According to PBEsol on HSE06 geometries, the F-Al pair (F_i–Al_Zr) in monoclinic ZrO2 (charge -1, spin 1/2, about C1 symmetry, nucleus: Zr with 7 O at 2.09 to 2.29 Å and 1 F at 2.15 Å, 2.21 Å from the atom with the most spin) (remark: this charge is never the stable one) has an e²qQ/h (⁹¹Zr) of -27.1 MHz and an integrated spin magnetization in the atom's Voronoi volume of -0.010 electrons.